Calculated properties

antipolar orthorhombic (Pbca) ZrO2 with Fe on 18.8% of the cation sites and compensating vacancies on 4.69% of the O sites, stress-free, one quasi-random Zr26Fe6O61 cell | GGA-PBEsol (remark: not checked against measurements) | shortest edge length of the pseudo-cubic unit cell 5.004 Å | middle pseudocubic lattice parameter 5.058 Å | longest pseudocubic lattice constant 5.207 Å
hydroxylated monoclinic ZrO₂(1̄11) with 4.5 bridging OH nm⁻², reaction [C6H6N]* + Ru(EtCp)2 → EtCp* + [C6H6N]Ru(EtCp)* (Ru(EtCp)2 = bis(ethylcyclopentadienyl)ruthenium) at a full inhibitor layer of aniline (bound by aniline + OH* → C6H6N* + H2O; 2.3 per nm²), 1.33 nm² supercell | rev-vdW-DF2//r2SCAN+rVV10 (remark: not checked against measurements) | ΔE, separated reactants → adsorbed products 1.08 eV